| Compound | Symmetry | Case | Method | Result |
|---|---|---|---|---|
| monoclinic Sr₂CaBr₆ | C2/m | +1.5% uniaxial strain along [001] | HSE06+D3 | a-axis lattice constant 17.45 Å; b-axis length 4.523 Å; lattice parameter c 7.971 Å; ρ 3.668 g/cm³; mean distance to the closest neighbouring atom 2.972 Å; shortest bond length from Ca to its first coordination sphere 2.915 Å |
| orthorhombic TaWV₂S₈ | Pmm2 | spins ferromagnetic | HSE06+D3(BJ) | calculated band gap 0.00 eV |
| TiW3S6Se2 | R-3m | - | PET-OMAD-S (machine-learned potential) | isotropic shear modulus μ (Hill approximation) 39.49 GPa; Young's modulus E in the Hill approximation 100.6 GPa; C11 122.3 GPa; C12 50.23 GPa; C13 47.37 GPa; C33 134.0 GPa |
| Ba3La6Fe2Co | P-31m | - | DFT (PBEsol) | DOS within ~0.4 eV of E_F 1.121 states/eV per atom; isotropic shear modulus μ (Hill approximation) 9.33 GPa; Young's modulus E in the Hill approximation 24.55 GPa; C11 46.11 GPa; C12 18.01 GPa; C13 12.63 GPa |